Calculated properties

GaN (gallium nitride), Sr dopant on a Ga site (Sr_Ga), charge +1, spin 1, about Cs symmetry, nucleus: Sr with 5 N at 2.30 to 3.00 Å, part of the defect, 2.34 Å from the atom with the most spin / HSE06 (remark: rough, as it's sensitive to the k-mesh; the isotropic part lacks core polarization) / ⁸⁷Sr principal hyperfine coupling constant of smallest magnitude -14.4 MHz / principal HFCC A(⁸⁷Sr), intermediate in magnitude -24.7 MHz / ⁸⁷Sr hyperfine principal component A_zz (largest in magnitude) -35.6 MHz